Calculated properties

tetragonal Fe4Pd3Au (I4/mmm, #139) | r²SCAN | E_form: -0.1 eV per atom
monoclinic Cs3KPd2C4 (Cm, #8) | r²SCAN | E_form: 0.0 eV per atom
Ni3BeZn2 (P4/mmm) | r²SCAN | E_form: -0.3 eV per atom
BeH2 (P41212) | HSE | E_form: -0.1 eV per atom; vs experiment: BeH2 (phase not stated): formation enthalpy -19.05 kJ/mol (298 K)
triclinic Rb2Sn4TeCl8 (P-1, #2) | HSEsol | E_form: -1.2 eV per atom
trigonal Na7YSeS (P3m1, #156) | r²SCAN | E_form: -0.8 eV per atom
triclinic Bi2Hg4TaF12 (P1, #1) | r2SCAN+rVV10 | E_form: -2.4 eV per atom
orthorhombic ReTcB4 (Pmmn, #59) | r²SCAN | E_form: -0.5 eV per atom